Calculated properties

Formula	Space group	System	Method	Remark	Result
monoclinic Al$_3$Ga$_4$As$_7$	Cm, monoclinic	neutral As vacancy ($\mathrm{V_{As}}$) (site 7 of 7), 28-atom host supercell	LDA	-	average outward breathing displacement of the defect's nearest neighbours -0.262 Å; maximum host-atom displacement 0.595 Å
(110)-oriented cubic cobalt mononitride surface	F-43m, cubic	film 4.5 angstroms in thickness	PBE	-	E$_{vac}$ − E$_F$ 5.0 eV
(001)-oriented orthorhombic barium cuprate surface	Cmcm, orthorhombic	film 6.0 angstroms in thickness	r2SCAN	-	density of states N(E) averaged over approximately E$_F$ ± 0.2 eV 0.897 states/eV per atom
Zr2V3Zn	R-3m	-	LDA	doubtful: it includes the strain energy of another functional's geometry	excess enthalpy over a mechanical mixture of Fd-3m ZrV$_2$ and Fd-3m ZrZn$_2$ 13.08 meV atom⁻¹